Computed values

Within rev-vdW-DF2 on r2SCAN+rVV10 geometries, the reaction Si-Si + H2O → Si-OH + H-Si of one molecule with one Si-Si bond in SiN:H (Si-rich, amorphous, H content 13 at.%, model Si$_{52}$N$_{56}$H$_{16}$) (min. found across such bonds) (remark: barely checked against measurements; the glass is a bond-switching model; probably about 0.2 eV too low, to judge by coupled cluster on molecules) is found to have a transition-state energy relative to the gas-phase molecule and pristine glass of 0.29 eV.
Within r2SCAN on r2SCAN+rVV10 geometries, the reaction Si-N + NH3 → Si-NH2 + H-N of one molecule with one Si-N bond in non-crystalline Hf$_2$Si$_2$O$_5$N$_2$ (averaged over 3 representative bonds) (remark: barely checked against measurements; a learned potential made the glass; probably about 0.2 eV too low, to judge by coupled cluster on molecules; the search is unsure in glasses with a metal; at some sites the attacked bond doesn't fully break; at some sites a higher saddle may lie on the way) is found to have a transition-state energy relative to the gas-phase molecule and pristine glass of 2.45 eV.
The reaction N-H* + Ru(EtCp)2 → N-Ru(EtCp)* + EtCpH (Ru(EtCp)2 = bis(ethylcyclopentadienyl)ruthenium) at a full inhibitor layer of pivalic acid (bound by tBuCOOH + NH2* → C5H9O2* + NH3; 3.4 per nm²) on amorphous Si3N4 with 4.3 NH2 and 4.3 NH per nm² (1.16 nm² cell) was studied in r2SCAN+rVV10 (remark: not checked against measurements; a structure isn't fully relaxed; from a constrained structure, not a true saddle; its edge-sharing tetrahedra may be unusually reactive; one patch of a glass that a learned potential made; the slab has a lower form), where its E$_{TS}$ − E(separated reactants) equals 9.22 eV, its surface reaction barrier starting from the adsorbed state equals 9.86 eV and its ΔE$_{TS}$ = E$_{TS}$(with inhibitor) − E$_{TS}$(without inhibitor), best site on each surface equals 7.61 eV.
Within r2SCAN+rVV10, the reaction [C5H14NSi]* + Hf(NMe2)4 → NMe2* + [C5H14NSi]Hf(NMe2)3* (Hf(NMe2)4 = tetrakis(dimethylamido)hafnium) at a full inhibitor layer of (dimethylamino)trimethylsilane (bound by SiMe3(NMe2) → SiC5H14N* + ½ H2; 2.0 per nm²), less one molecule per cell, on bare cobalt(0001) (1.47 nm² supercell) (remark: not checked against measurements; a structure isn't fully relaxed; from a constrained structure, not a true saddle) is found to have an E$_{TS}$ − E(separated reactants) of 0.94 eV and a surface reaction barrier starting from the adsorbed state of 2.10 eV.
Within rev-vdW-DF2//r2SCAN+rVV10, the reaction TiCl4 → TiCl3* + Cl* at a full inhibitor layer of acetylacetone (enol) (bound by Hacac → C5H7O2* + ½ H2; 2.5 per nm²) on bare ruthenium(0001) (1.57 nm² supercell) (remark: not checked against measurements; from a constrained structure, not a true saddle; other bonds change too; the inhibitors move aside, over an unknown barrier; the top may be a constrained point on the way into the layer) is found to have an E$_{TS}$ − E(separated reactants) of -0.37 eV and a ΔE$_{TS}$ = E$_{TS}$(with inhibitor) − E$_{TS}$(without inhibitor), best site on each surface of 2.40 eV.
Within rev-vdW-DF2 on r2SCAN+rVV10 geometries, the reaction Si-H + HF → Si-F + H2 of one molecule with one Si-H bond in hydrogenated amorphous silicon carbonitride (SiCN:H) with 39% H (modelled as Si36N22C28H54) (at one 1.5 Å bond picked for a low product, with the attacked Si bonded to 1 H, 2 N and 1 C, and the leaving H to 1 Si) (remark: barely checked against measurements; the glass is a bond-switching model; probably about 0.2 eV too low, to judge by coupled cluster on molecules) is found to have a transition-state energy relative to the gas-phase molecule and pristine glass of 1.00 eV and an activation energy relative to the molecule's lowest-energy state next to the bond of 1.38 eV.
Within r2SCAN+rVV10, the reaction triazole → C2H2N3* + H* (by N-H scission; triazole = 1,2,4-triazole) on amorphous Al2O3 with 7.2 OH per nm² (1.11 nm² cell) (remark: this method missed its lab check on barriers; one patch of a glass that a learned potential made; other bonds change too; the slab has a lower form) is found to have an E$_{TS}$ − E(separated reactants) of -0.75 eV.
Within rev-vdW-DF2//r2SCAN+rVV10, the reaction Zr(NMe2)4 → C8H23N4Zr* + H* (by C-H scission, on the surface's metal atoms; Zr(NMe2)4 = tetrakis(dimethylamido)zirconium) at a full inhibitor layer of butanethiol (bound by BuSH → C4H9S* + ½ H2; 5.6 per nm²) on clean TiN (100) facet (1.78 nm² supercell) (remark: not checked against measurements; from a constrained structure, not a true saddle; the inhibitors move aside, over an unknown barrier; the reference layer relaxed to a lower form) is found to have an E$_{TS}$ − E(separated reactants) of 4.69 eV, a surface reaction barrier starting from the adsorbed state of 5.18 eV and a ΔE$_{TS}$ = E$_{TS}$(with inhibitor) − E$_{TS}$(without inhibitor), best site on each surface of 6.41 eV.
The reaction MoCl5 → MoCl4* + Cl* at a full inhibitor layer of butanal (bound by butanal → C4H7O* + ½ H2; 5.9 per nm²) on bare Mo(110) (1.54 nm² cell) was studied in rev-vdW-DF2//r2SCAN+rVV10 (remark: not checked against measurements; the inhibitors move aside, over an unknown barrier; the top may be a constrained point on the way into the layer), where its E$_{TS}$ − E(separated reactants) equals -0.11 eV.
The reaction [C4H10N]* + HfCl4 → Cl* + [C4H10N]HfCl3 at a full inhibitor layer of butylamine (bound by BuNH2 + OH* → C4H10N* + H2O; 4.2 per nm²) on a-HfO$_2$ (6.7 OH/nm²) (1.19 nm² supercell) was studied in ωB97M-V//r2SCAN+rVV10 (remark: not checked against measurements; one patch of a glass that a learned potential made), where its E$_{TS}$ − E(separated reactants) equals -0.17 eV, its surface reaction barrier starting from the adsorbed state equals 0.82 eV, its reaction energy from the separated reactants to the adsorbed products equals -0.48 eV and its reaction energy from the separated reactants to the separated products equals 0.42 eV.
Within r2SCAN+rVV10, the reaction Ru(tmm)(CO)3 → Ru(tmm)(CO)2* + CO (Ru(tmm)(CO)3 = tricarbonyl(trimethylenemethane)ruthenium) at a full inhibitor layer of (dimethylamino)trimethylsilane (bound by SiMe3(NMe2) + H* → SiC3H9* + C2H7N; 3.9 per nm²) on a-Ta$_2$O$_5$ (4.7 OH/nm²) (1.27 nm² supercell) (remark: not checked against measurements; from a constrained structure, not a true saddle; one patch of a glass that a learned potential made; the slab has a lower form) is found to have an E$_{TS}$ − E(separated reactants) of 5.40 eV, a surface reaction barrier starting from the adsorbed state of 5.94 eV and a ΔE$_{TS}$ = E$_{TS}$(with inhibitor) − E$_{TS}$(without inhibitor), best site on each surface of 4.71 eV.
Within r2SCAN on r2SCAN+rVV10 geometries, the reaction Si-O + HF → Si-F + H-O of one molecule with one Si-O bond in borophosphosilicate glass (Si$_{28}$B$_6$P$_4$O$_{75}$, B:P:Si = 3:2:14) (representative scissile bond of 1.61 Å, attacked Si center 4-fold coordinated by O, departing O 2-fold by Si with a bond angle of 150°) (remark: barely checked against measurements; the glass is a bond-switching model; probably about 0.2 eV too low, to judge by coupled cluster on molecules) is found to have a transition-state energy relative to the gas-phase molecule and pristine glass of 1.13 eV and an activation energy relative to the molecule's lowest-energy state next to the bond of 1.44 eV.
Within HSE06-D3(BJ)//r2SCAN+rVV10, the reaction Ru(tmm)(CO)3 → Ru(tmm)(CO)2* + CO (Ru(tmm)(CO)3 = tricarbonyl(trimethylenemethane)ruthenium) at a full inhibitor layer of butanoic acid (bound by nPrCOOH + OH* → C4H7O2* + H2O; 0.7 per nm²) on methyl-terminated amorphous SiO$_2$ with residual OH (2.8 Si-CH$_3$ and 1.4 OH per nm²), a model of SiOCH (1.45 nm² supercell) (remark: not checked against measurements; an unconfirmed saddle; one patch of a glass that a learned potential made; the slab may have a lower form) is found to have an E$_{TS}$ − E(separated reactants) of 1.15 eV, a surface reaction barrier starting from the adsorbed state of 1.78 eV and a ΔE$_{TS}$ = E$_{TS}$(with inhibitor) − E$_{TS}$(without inhibitor), best site on each surface of -0.01 eV.
The reaction AlMe2(OiPr) → AlMe(OiPr)* + Me* (AlMe2(OiPr) = isopropoxodimethylaluminium) at a full inhibitor layer of acetic acid (bound by AcOH → C2H3O2* + ½ H2; 6.7 per nm²) on bare copper(111) (1.48 nm² supercell) was studied in optB88-vdW//r2SCAN+rVV10 (remark: not checked against measurements; a higher saddle may lie on the way; an unconfirmed saddle; the inhibitors move aside, over an unknown barrier), where its E$_{TS}$ − E(separated reactants) equals 0.51 eV, its surface reaction barrier starting from the adsorbed state equals 1.17 eV and its ΔE$_{TS}$ = E$_{TS}$(with inhibitor) − E$_{TS}$(without inhibitor), best site on each surface equals 1.30 eV.
Within r2SCAN+rVV10, the reaction O-H* + HfCpCl3 → O-Hf(C5H5)Cl2* + HCl (HfCpCl3 = trichloro(cyclopentadienyl)hafnium) on Cu$_2$O(100) model of the Cu native oxide, with 5.6 bridging OH sites per nm² (1.43 nm² supercell) (remark: this method missed its lab check on barriers) is found to have an E$_{TS}$ − E(separated reactants) of -0.74 eV.
Within r2SCAN+rVV10, the reaction Cl* + Si2H6 → SiH3* + SiH3Cl on Si(100)-2×1:Cl, with a single Cl on every dimer atom (1.18 nm² supercell) (remark: this method missed its lab check on barriers; a higher saddle may lie on the way; the saddle covers only part of the step) is found to have an E$_{TS}$ − E(separated reactants) of 2.14 eV.